Calculated properties

A surface Cu atom (bonded to 8 Cu, and to O of the adsorbate; level with the adsorbate-free surface's top heavy atom; one of 4 alike) beside the adsorbed product of the step H2O → OH* + H* (H2O dissociates at a bond to H) on clean Cu(100) surface (surface coverage 0.99 nm⁻²) was studied in PBEsol ΔSCF on r2SCAN+rVV10 geometries (remark: the product may have lower forms), where its core-level Cu 2p3/2 binding energy (from the Fermi level, calibrated to one measured line) equals 932.38 eV and its core-level Cu 2p3/2 binding-energy shift (relative to the substrate's own line) equals -0.43 eV.
Within PBEsol ΔSCF on r2SCAN+rVV10 geometries, a surface Cu atom (bonded to H and O, and to C of the adsorbate; 0.6 Å below the adsorbate-free surface's top heavy atom) beside reacted AlEt3 (split into C4H10Al (on Cu and O) and C2H5O (with O from the slab, with no bond to the surface)) on bare Cu2O(111) surface (surface coverage 0.81 nm⁻²) (remark: its lab check passed, but had no case like this; another termination may be more stable; the surface is metastable, as it has a lower form; its calibration, in a metal, may not carry over; other products may be lower; less sure for a transition metal in a compound) is found to have a core-level Cu 2p3/2 binding energy (from the vacuum level of the adsorbate-free surface, calibrated to one measured line) of 937.97 eV.